Simulation summary

HSE06@PBE run on ordered Sn0.5Si0.5C (space group P3m1, trigonal) finished: theoretical lowest direct bandgap = 2.480 eV